Simulation summary

* an O vacancy near the interface of orthorhombic Hf0.5Zr0.5O2(100) on amorphous SiO2, 1.8 Å into the orthorhombic Hf0.5Zr0.5O2 from interface 1: r2SCAN (remark: one site in one model; the defect moves or rebonds away from this site; the same calculation in HSE06 missed its lab check) trap energy above the o-Hf₀.₅Zr₀.₅O₂ valence band maximum, +2/0 transition 4.20 eV
* O vacancy complexed with NH near the o-Hf₀.₅Zr₀.₅O₂(100)/a-Al₂O₃ heterointerface, in the amorphous Al₂O₃, 0.0 Å away from interface 1: r2SCAN (remark: one site in one model; the passivant doesn't stay bonded at the defect; the same calculation in HSE06 missed its lab check) trap energy above the o-Hf₀.₅Zr₀.₅O₂ valence band maximum, +2/0 transition 1.13 eV